Calculated properties

Crystal; System; Method; Remark; Result
OH on P's site in free-standing monolayer phosphorene; -; r2SCAN+rVV10 + SOC; such values missed their lab check; "transition level above valence band (0/-1) 1.75 eV; transition level below conduction band (0/-1) -0.71 eV; transition level relative to the vacuum level (0/-1) -3.45 eV"
beta-silicon nitride; Fe(Si), total magnetization (μB): 5 for q = -1, 4 for q = -2; HSE06 + one-dimensional multiphonon theory; "other routes probably dominate; such values missed their lab check badly, and real capture can be far faster"; "direct multiphonon capture cross-section at 300 K (electron capture at charge -1) 1e-22 cm²; direct multiphonon capture cross-section at 150 K (electron capture at charge -1) 1.2e-23 cm²; direct multiphonon capture cross-section at 450 K (electron capture at charge -1) 4.2e-22 cm²; direct multiphonon capture coefficient at 300 K (electron capture at charge -1) 1.4e-15 cm³/s; activation energy of the capture cross-section near 300 K (electron capture at charge -1) 0.08 eV"